Calculated properties

With r²SCAN+rVV10, we obtain for a Si atom (bonded to 3 H and Si) of intact adsorbed Si2H6 on bare monoclinic HfO2(-111) (coverage 0.76 per nm²) (remark: at best metastable, as a reacted form is lower) a smallest bonded Si–H distance of 1.49 Å, a maximum bond distance r_max(Si–H) of 1.52 Å, a Si–Si bond length of 2.40 Å and a Δz above the uppermost heavy atom of the adsorbate-free surface of 2.0 Å.